(112̄0)-oriented Al₂NP surface in R3m, t_film = 6.9 Å / r2SCAN (remark: doubtful: it includes the strain energy of another functional's geometry) / surface energy 0.59 J/m²
(110)-oriented zinc-blende aluminium arsenide surface in F4̄3m, t_film = 8.1 Å / PBEsol+D3(BJ) (remark: doubtful: it includes the strain energy of another functional's geometry) / surface energy 1.08 J/m²
(001)-oriented FeB-type titanium monosilicide surface in Pnma, t_film = 7.4 Å / PBEsol / surface energy 2.70 J/m²
Ca2CuO2Cl2 in I4/mmm, (100) surface, 5.7 Å film / PET-OMat-S (machine-learned potential) / surface energy 0.86 J/m²
(112̄0)-oriented CuPt-ordered In₂PAs surface, t_film = 8.4 Å / PET-MAD-S 1.6 (machine-learned potential) / surface energy 0.63 J/m²
(100)-oriented Si₃C₂Ge surface in I4̄m2, t_film = 4.9 Å / revPBE+D3(BJ) (remark: doubtful: it includes the strain energy of another functional's geometry) / surface energy 1.91 J/m²
Zr4CAs4 in I4/mmm, (100) surface, 7.0 Å film / PBEsol / surface energy 0.78 J/m²
Y2CH2 in P-3m1, (11-20) surface, 5.4 Å film / PBEsol / surface energy 1.74 J/m²
(112̄0)-oriented C₃Si surface in R3m, t_film = 8.5 Å / PBE / surface energy 1.96 J/m²
(100)-oriented Si₃CGe₂ surface in Imm2, t_film = 3.6 Å / PBEsol / surface energy 0.93 J/m²
Te (tellurium) in Pm3̄m, (001) facet, t_film = 16.0 Å / PBE / surface energy 0.16 J/m²
(001)-oriented GeSnO₄ surface in P2₁/c, t_film = 10.3 Å / PBE / surface energy 1.20 J/m²